germanium (100) surface in the 2×1 reconstruction with one hydrogen atom at each end of every dimer, etch step (*Ge)2(*GeH)Ge(OH) + H2O(g) + H2O(g) → (*Ge)(*GeH)Ge(OH)2 + *GeH + H2O(g) (H2O breaking the Ge-Ge back bond, with a second H2O as the proton's relay), 1.28 nm² supercell
functional: r2SCAN+rVV10
ΔZPE‡ (relative to the adsorbed state): -0.16 eV
ZPE(TS) − ZPE(separated reactants): 0.03 eV
ΔZPE for co-adsorption of both molecules prior to reaction: 0.19 eV
ZPE correction to the reaction energy (separated reactants → separated products): 0.00 eV

β-Si3N4(0001) with 6.0 NH2 and 6.0 NH per nm², reaction N-H* + Fe(iPr-amd)2 → N-Fe(iPr-amd)* + HiPr-amd (first ligand exchange; iPr-amd = N,N'-diisopropylacetamidinato), 1.50 nm² cell
functional: r2SCAN+rVV10
ΔZPE‡ (transition state minus adsorbed state): -0.12 eV
ΔZPE of the transition state relative to the separated reactants: -0.10 eV
ZPE contribution to the adsorption energy of the precursor state before reaction: 0.02 eV
ZPE correction to the reaction energy, separated reactants → separated products: 0.02 eV

SiO2(101) (α-cristobalite, 4.9 single silanols/nm²), reaction O-AlMeCl* + NH2 → O-AlCl(CH2)* + NH3 (hydrogen abstraction by a radical; following O-H* + AlMe2Cl → O-AlMeCl* + CH4; the grafted Al is bonded to one O and one OH of the surface), 1.63 nm² surface cell
functional: r2SCAN+rVV10
zero-point correction to the barrier height measured from the adsorbed reactants: -0.03 eV
zero-point energy of the transition state relative to that of the isolated reactants: -0.02 eV
ZPE correction to the reaction energy from separated reactants to separated products: 0.06 eV

bare monoclinic HfO2(-111), reaction AlMe2Cl → AlMeCl* + Me* (dissociative adsorption), 1.31 nm² cell
functional: r2SCAN+rVV10
remark: other bonds change too
zero-point correction to the barrier height measured from the adsorbed reactants: -0.04 eV
zero-point energy of the transition state relative to that of the isolated reactants: 0.03 eV
zero-point-energy change from the separated reactants to the product: 0.05 eV

Si0.5Ge0.5(100) with Si–OH and Ge–H on each Si–Ge dimer, placed on alternate sides of the dimer row, reaction O-H* + SiH3(NiPr2) → O-SiH3* + HNiPr2 (first ligand exchange), surface cell area 1.22 nm²
functional: r2SCAN+rVV10
remark: one random arrangement of the alloy
ΔZPE‡ (transition state minus adsorbed state): 0.02 eV
ΔZPE of the transition state relative to the separated reactants: 0.04 eV
ZPE contribution to the adsorption energy of the precursor state before reaction: 0.02 eV
ZPE correction to the reaction energy, separated reactants → separated products: 0.04 eV

silicon (100) surface in the 2×1 reconstruction with one iodine atom at each end of every dimer, etch step (*Si)2(*SiI)SiI + HF(g) → (*Si)2(*SiI)SiF + HI(g) (HF replacing I), 1.18 nm² supercell
functional: r2SCAN+rVV10
remark: includes the strain of a crowded layer
ΔZPE‡ (relative to the adsorbed state): -0.11 eV
ZPE(TS) − ZPE(separated reactants): -0.08 eV
zero-point contribution to the adsorption energy of the reactant: 0.03 eV
ZPE correction to the reaction energy (separated reactants → separated products): -0.05 eV

bare (0001) surface of α-Al2O3, ligand transfer O* + Hacnac → O-H* + acnac* (acnac = 4-iminopent-2-en-2-olate), which hands acnac to a top Al atom (originally bonded to 3 O), surface unit cell of 1.37 nm²
functional: r2SCAN+rVV10
zero-point energy correction to the activation barrier, relative to the adsorbed state: -0.16 eV
zero-point correction to the apparent activation barrier, measured from the separated reactants: -0.10 eV
zero-point energy contribution to the adsorption energy prior to reaction: 0.06 eV
change in zero-point energy from the separated reactants to the product: 0.04 eV

hydroxylated wurtzite ZnO(0001), OH_br density = 5.6 nm⁻² (br = bridging), reaction O-SnMe3* + H2O → O-SnMe2(OH)* + CH4 (co-reactant's ligand exchange; following O-H* + SnMe4 → O-SnMe3* + CH4; the grafted Sn is bonded to one O of the surface), surface cell area 1.08 nm²
functional: r2SCAN+rVV10
remark: the polar slab has an unscreened field; the saddle covers only a later part of the step
ΔZPE‡ (transition state minus adsorbed state): -0.12 eV
ΔZPE of the transition state relative to the separated reactants: 0.03 eV

hydroxylated rutile SnO2(110), with 4.7 terminal OH and 4.7 bridging OH per nm², etch step *Sn + *OH + HCl(g) + H2O(g) → *Sn-Cl + H2O(g) + H2O(g) (HCl turning OH into H2O, with H2O as the proton's relay), 1.29 nm² supercell
functional: r2SCAN+rVV10
remark: may be too low, as electrons may enter the slab's coarsely sampled conduction band; sensitive to the slab's thickness
zero-point correction to the activation barrier (from an intermediate): 0.05 eV